Computed values

| Formula | System | Method | Remark | A_iso(¹⁷⁷Hf) [MHz] | Dipolar ¹⁷⁷Hf hyperfine coupling constant T (A∥ = a_iso + 2T) [MHz] |
|---|---|---|---|---|---|
| baddeleyite-type hafnium oxide | Hf vacancy (V_Hf), charge +1, spin 1/2, about C1 symmetry, nucleus: Hf with 7 O at 2.04 to 2.22 Å, 2.22 Å from the atom with the most spin | DD-PBE0 on HSE06 geometries | a lower, rearranged state exists; the state is in doubt; the isotropic part lacks core polarization | -11.0 | -0.69 |